DFT results

## PbSi$_{4}$C$_{5}$ [R3m, #160], uniaxial strain ∥ [0001]: +1%, transverse dimensions constant
PBE results
average nearest-neighbor distance ⟨d$_{NN}$⟩: 1.924 Å
minimum distance from Si to its nearest neighbors: 1.848 Å
maximum distance from Si to its first-shell neighbors: 1.961 Å